Simulation summary

compound & case & method & remark & reactive adsorption energy from the gas (negative if exothermic) [eV] \\
\hline
NH adsorbate on the (0001) surface of α-quartz SiO$_{2}$ with a geminal silanol coverage of 9.7 per nm² & coverage 0.70 per nm², reacted: NOH2 (with OH from the surface, on Si) & ωB97M-V//r²SCAN+rVV10 & the same calculation in r2SCAN+rVV10 missed its lab check; other products may be lower & -1.38 \\
SiHCl$_{3}$ on Si(100)-(2×1) with each dimer atom capped by a single F & coverage 0.85 per nm², reacted: split into SiHFCl2 (with F from the surface, unbound) and Cl (on Si), 1 Si-Cl bond opened & ωB97M-V//r²SCAN+rVV10 & not checked against measurements; other products may be lower & -0.75 \\